First-principles data

When the (010) surface of NbSi2C3 [Imm2] (9.7 Å film) is calculated with DFT-HSE06, the DOS within ~0.2 eV of EF is 0.170 states/eV per atom.
When a (112̄0) slab of Sc₄Au₂AgGa intermetallic [R3̄m] (slab thickness = 9.5 Å) is calculated with vdW-DF2, the DOS within ~0.2 eV of EF is 1.013 states/eV per atom.
When a (010) slab of TiMo₈ intermetallic [C2/m] (slab thickness = 4.4 Å) is calculated with DFT-r2SCAN, the DOS within ~0.2 eV of EF is 1.010 states/eV per atom.
We ran HSE03 on a (101)-oriented film of Ta₃WRu₂ intermetallic (parent-cubic {310} orientation, thickness of about 9 Å, with replacement of the outermost ruthenium by cobalt) and found that its DOS within ~0.2 eV of EF is 0.622 states/eV per atom, its spin polarisation in the vicinity of the Fermi level is 7.53 % and its highest spin moment of any atom is 1.604 μ_B.
When YAl intermetallic [Cmcm] is calculated with HSE12+SOC, the DOS within ~0.2 eV of EF is 0.801 states/eV per atom and the average Fermi velocity is 3.723 10⁵ m/s.
We ran vdW-DF2 on a (10-10) film of AuPd2InSn2 (about 12 Å thick (on the ordered crystal's own axes), with Bi for the outermost Sn) and found that its DOS within ~0.2 eV of EF is 0.332 states/eV per atom.
We ran DFT-HSE06 on a sheet of MnGeTe3 [R-3] (1 layer) and found that its DOS within ~0.2 eV of EF is 0.422 states/eV per atom, its spin polarisation in the vicinity of the Fermi level is 99.84 % and its highest spin moment of any atom is 4.436 μ_B.
We ran DFT-PBEsol on a (100) slab of calcium ruthenium arsenide CaRu₂As₂ [I4/mmm] (slab thickness = 4.2 Å) and found that its DOS within ~0.2 eV of EF is 1.096 states/eV per atom.